Simulation summary

MnPd2In (Fm-3m), +3% biaxial strain in the (001) plane, other dimensions held; HSE06 hybrid DFT; theoretical band gap Eg 0.00 eV
Ag₃Ru₄ (#166), +2% biaxial strain in the (0001) plane; r2SCAN meta-GGA; density of states within about 0.2 eV of the Fermi energy 0.956 states/eV per atom; energy difference ΔE with respect to the unstrained lattice 15.27 meV per atom; half-trace of the in-plane stress tensor (compression negative) 8.072 GPa
Li₃CoC₄ (#71); SevenNet-0 (machine-learned potential) (remark: without LO-TO splitting); highest phonon wavenumber at q = 0 (without LO–TO splitting) 1620 cm-1
Cu₂SiSe₃ (#9), -0.8% biaxial strain in the (010) plane; HSE06 hybrid DFT; theoretical band gap Eg 1.48 eV
C11b Cr₂Al (#139), -2% uniaxial strain along [100]; PET-MAD-S 1.6 (machine-learned potential); energy difference ΔE with respect to the unstrained lattice 3.712 meV per atom; uniaxial stress (+ tensile, − compressive) -4.763 GPa
WRu₄NiAl₂ (#166), +1.2% biaxial strain in the (10-10) plane; HSE06 hybrid DFT; theoretical band gap Eg 0.00 eV
Ni2CuSn (Fm-3m), at 4 GPa; optB88-vdW; density of states within about 0.2 eV of the Fermi energy 0.529 states/eV per atom; mean carrier speed at the Fermi energy 6.381 10⁵ m/s
CaRhCoP2 (I-4m2), +1.5% biaxial strain in the (100) plane, other dimensions held; DFT (PBEsol) (remark: doubtful); energy difference ΔE with respect to the unstrained lattice 5.698 meV per atom
Mo₃Rh₄Ni (#35); PET-OMat-S (machine-learned potential); B0 233 GPa
ordered In₀.₇₅Ga₀.₂₅P (#121); DFT (PBEsol); θD from elastic constants 321.1 K
MnCo₂Se₄ (#12); SevenNet-l3i5 (machine-learned potential); B0 68 GPa
PtAg3Au3In5 (P3m1); PET-OMat-S (machine-learned potential); cell volume per atom 22.5 Å^3/atom